Calculated properties

Q: What does harmonic transition-state theory on rev-vdW-DF2 give for loss of one H atom from adsorbed CH3CH2CH3 to the surface, forming CH3CHCH3* and H*, on Al-terminated Ni2Al3(10-11) (remark: this method missed its lab check on barriers)?
A: The log10 of the forward rate constant in s⁻¹ (200 °C) is 2.4, the log10 of the forward rate constant in s⁻¹ (300 °C) is 4.1, the log10 of the forward rate constant in s⁻¹ (400 °C) is 5.2, the log10 of the backward rate constant in s⁻¹ (300 °C, per site at unit coverages) is 0.6 and the log10 of the reaction probability per collision from the gas (300 °C) is -8.3.